Calculated properties

Within DFT-LDA, a (010)-oriented orthorhombic Ag₂SO₄ surface (14.2 Å thin film) is found to have an ionization energy of 6.29 eV.